Computed values

* LiCu3Zr2O6 (P63/mcm): HSE06 calculated E_g^dir 3.67 eV, bandgap calculated with spin–orbit coupling (SOC) 3.55 eV